formula & space group & case & method & N(E) within ~0.4 eV of EF [states/eV per atom] \\
\hline
Nb4CN3 & Amm2 & P-6m2 order & GGA-PBEsol & 0.339 \\